Computed values

the gas-phase dissociative ionization e⁻ + GaMe2(GeH3) → GaMe2 + GeH3⁺ + 2 e⁻ by CCSD(T)//ωB97X-D3(BJ) (remark: not checked against measurements) => thermochemical threshold at 0 K 10.91 eV
the aqueous cleavage of the Si-Si bond of SiF3-SiH3 (a cluster model of silicon) by OH⁻, 3 further explicit waters, etchant at 1 mol/L, associative path by DLPNO-CCSD(T)/CBS//B3LYP-D4 plus ωB97M-V/SMD solvation (remark: this method missed its lab check; no saddle was found, so a constrained structure stands in for it) => Gibbs free energy change at 25 °C from the separated reactants to transition state 1 (Si-O bond-forming step) 45.8 kJ mol⁻¹
gaseous CuI, name: copper monoiodide by ωB97X-D3(BJ) => zero-point vibrational energy (ZPVE) 0.017 eV, harmonic frequency 268 1/cm
Ga2O3 in the amorphous state, O atom (bonded to 3 Ga; 3.27 Å from the defect) at interstitial H (charge +1; as a hydroxyl; nearest metals Ga at 2.4 Å, Ga at 2.4 Å, Ga at 2.7 Å, Ga at 2.7 Å and Ga at 2.7 Å) by r2SCAN (remark: not checked against measurements; a learned potential made the glass; without the cell's charged background, about 0.2 eV higher per unit of positive charge; with the core hole its sign may differ) => initial-state contribution to the O 1s binding energy shift from the average over O atoms in the defect-free film 0.27 eV, initial-state O 1s core-level shift (CLS) from the same atom's binding energy in the pristine structure 0.16 eV
extra Rh atom in FSG dielectric (SiOF) (7% F), εF = Eg/2, referenced to the VBM by r²SCAN+rVV10 on r²SCAN geometries (remark: not checked against measurements; the glass is a bond-switching model) => ground-state charge state 1 e
amorphous In-Ga-Zn oxide (In:Ga:Zn = 1:2:1), O atom (bonded to 1 In and 3 Zn at 1.90 to 2.23 Å), defect-free, quenched sample 1 by r2SCAN (remark: such values missed their lab check; a learned potential made the glass) => ¹⁷O quadrupole coupling constant (C_Q) 1.30 MHz, asymmetry parameter η of the electric field gradient tensor 0.28
hexagonal BN, Au substitutional on B by r²SCAN+rVV10 (remark: the spin is unsure) => number of unpaired spins in charge state +1 1, number of unpaired spins in charge state 0 2, number of unpaired spins in charge state -1 1, number of unpaired spins in charge state -2 0.0, on-site magnetic moment of Au in the +1 charge state, integrated over the PAW sphere 0.19 μ_B, on-site magnetic moment of Au in the 0 charge state, integrated over the PAW sphere 0.44 μ_B
an adlayer of OH on Si-terminated C54-TiSi2(111), 1.36 nm² cell by RPBE//rev-vdW-DF2 (remark: not checked against measurements; the surface itself rearranges) => average formation energy per adsorbate at a coverage of 6.6 nm⁻², relative to gas-phase H2O and H2 -0.70 eV
rutile TiO2, (101)-oriented film fully strained on RuO2, P21/c symmetry, axes of the ideal rutile cell, monodomain at 0 K and fixed strain by r²SCAN+rVV10 with PBEsol's Born charges and ε∞ (remark: this method missed its lab check; functionals disagree over twofold along one direction; undoped rutile TiO2 comes out much too soft) => smallest principal static dielectric constant εs,min 154, median eigenvalue of the static permittivity tensor εs 202, largest principal static dielectric constant 318
RuAl (space group Pm-3m, No. 221), Sc substituting for Ru at the (112) antiphase boundary, 1/2[11-1] shift, after a sideways translation away from the ideal geometry by r2SCAN => QTAIM charge of Sc in the site adjacent to the fault plane 1.41 e, nearest-neighbor distance of Sc on the site nearest the fault plane 2.558 Å, Q_Bader(Sc), far from the fault 1.40 e, shortest bond length of Sc in the bulk-like region away from the fault 2.736 Å, relaxation volume at a bulk-like site far from the fault plane 8.8 Å3
monoclinic HfO2 (space group P21/c), S on O's site, in its lowest form at each charge by HSE06 (remark: the supercell may bias an open shell's anisotropy; not checked against measurements) => algebraically smallest eigenvalue of Pij, the elastic dipole tensor, in the -1 charge state with EF at the valence-band edge (positive if the crystal expands) 1.4 eV, elastic dipole P_mid (intermediate eigenvalue, positive for outward expansion of the crystal), charge -1, EF = VBM 11.3 eV, highest principal component of the elastic dipole tensor, P_max (charge state -1, Fermi level at the valence band maximum, positive for expansion of the host) 22.2 eV
HF/α-Al2O3(0001) adsorption system (5.1 molecules nm⁻², initially clean surface), periodic surface cell, 1.37 nm² in area by rev-vdW-DF2//r²SCAN+rVV10 (remark: a rebuilt layer, which a real surface needn't reach) => ΔV_vac relative to the unmodified surface, referenced to the bulk-like potential in the slab interior 1.70 eV